{"compound": "K4CdAs2", "space_group": "R-3m", "method": "DFT (LDA)", "formation energy [eV/atom]": -0.43}
{"compound": "RhAlF6", "space_group": "R-3", "method": "DFT-PBEsol", "formation energy [eV/atom]": -2.49}